Simulation summary

HSE06 + spin-orbit coupling gives holes in Ba3Bi2O8 [R-3m] a Seebeck coefficient at 900 K and a carrier concentration of 1e+18 cm⁻³ of 777 μV K⁻¹, a Seebeck coefficient at 900 K and a carrier concentration of 1e+19 cm⁻³ of 579 μV K⁻¹, a Seebeck coefficient at 900 K and a carrier concentration of 1e+20 cm⁻³ of 383 μV K⁻¹ and a Seebeck coefficient at 900 K and a carrier concentration of 1e+21 cm⁻³ of 202 μV K⁻¹.